Calculated properties

| Formula | Symmetry | Theory | Average volume per atom [Å³/atom] |
|---|---|---|---|
| BaRhIn | P213, cubic | r2SCAN | 30 |
| Hf3Mn2Pt | P4/mmm | r2SCAN | 16 |